Computed values

| compound | space group | system | method | average displacement of first-nearest-neighbor atoms away from the defect site [Å] | maximum change in position of a host atom [Å] |
|---|---|---|---|---|---|
| orthorhombic ZnSnSe₂ | No. 59 | neutral tin antisite on the zinc site, 32-atom supercell | r²SCAN | 0.133 | 0.690 |
| InGa3N2As2 | Pm | neutral In-on-As antisite (next to 3 Ga and 1 In), 32-atom cell | r²SCAN | 0.127 | 0.262 |